Computed values

Q: What does rev-vdW-DF2//r2SCAN+rVV10 give for the reaction [C2H2N3]* + MoO2Cl2 → Cl* + [C2H2N3]MoO2Cl at a full inhibitor layer of 1,2,4-triazole (bound by triazole + OH* → C2H2N3* + H2O; 3.4 per nm²), less one molecule per cell, on amorphous SiO2 with 4.1 OH per nm² (1.45 nm² cell) (remark: not checked against measurements; one patch of a glass that a learned potential made; the slab has a lower form)?
A: The energy of the transition state with respect to the separated reactants is 0.11 eV, the activation energy E<sub>a</sub> referenced to the adsorbed state is 1.03 eV and the ΔE, separated reactants → separated products is 0.42 eV.

Q: What does HSE06-D3(BJ)//r2SCAN+rVV10 give for the reaction O-[C3H9Si]* + Ru(EtCp)2 → O-Ru(EtCp)* + [C3H9Si]EtCp (Ru(EtCp)2 = bis(ethylcyclopentadienyl)ruthenium) at a full inhibitor layer of (dimethylamino)trimethylsilane (bound by SiMe3(NMe2) + H* → SiC3H9* + C2H7N; 2.0 per nm²) on OH- and NH-terminated β-Si<sub>3</sub>N<sub>4</sub>(0001) (6.0 OH/nm², 6.0 NH/nm²) (surface cell area 1.50 nm²) (remark: not checked against measurements; from a constrained structure, not a true saddle; the slab has a lower form)?
A: The energy of the transition state with respect to the separated reactants is 4.86 eV and the activation energy E<sub>a</sub> referenced to the adsorbed state is 5.55 eV.

Q: What does optB88-vdW//r2SCAN+rVV10 give for the reaction Hf(NMe2)4 → Hf(NMe2)3* + NMe2* (Hf(NMe2)4 = tetrakis(dimethylamido)hafnium) at a full inhibitor layer of 1-hexyne (bound by BuCCH → C6H9* + ½ H2; 6.3 per nm²) on Ru (0001), bare (surface cell area 1.57 nm²) (remark: not checked against measurements; a structure isn't fully relaxed; a surface atom is drawn up, over an unknown barrier; from a constrained structure, not a true saddle)?
A: The energy of the transition state with respect to the separated reactants is 7.59 eV, the activation energy E<sub>a</sub> referenced to the adsorbed state is 8.41 eV and the ΔE<sub>TS</sub> = E<sub>TS</sub>(with inhibitor) − E<sub>TS</sub>(without inhibitor), best site on each surface is 10.15 eV.

Task: estimate the r2SCAN+rVV10 result for the reaction O-[C6H11]* + HfCp(NMe2)3 → O-Hf(C5H5)(NMe2)2* + [C6H11]NMe2 (HfCp(NMe2)3 = (cyclopentadienyl)tris(dimethylamido)hafnium) at a full inhibitor layer of 3-hexyne (bound by hexyne + H* → C6H11*; 2.5 per nm²) on amorphous HfO2 with 6.7 OH per nm² (1.19 nm² cell) (remark: not checked against measurements; a higher saddle may lie on the way; an unconfirmed saddle; one patch of a glass that a learned potential made).
Answer: energy of the transition state with respect to the separated reactants 1.51 eV and activation energy E<sub>a</sub> referenced to the adsorbed state 2.28 eV

Task: estimate the rev-vdW-DF2//r2SCAN+rVV10 result for the reaction SiH(NMe2)3 → Si(NMe2)3* + H* (SiH(NMe2)3 = tris(dimethylamino)silane) at a full inhibitor layer of aniline (bound by aniline → C6H6N* + ½ H2; 2.0 per nm²), less one molecule per cell, on W (110), bare (surface cell area 1.48 nm²) (remark: not checked against measurements; from a constrained structure, not a true saddle).
Answer: energy of the transition state with respect to the separated reactants -2.19 eV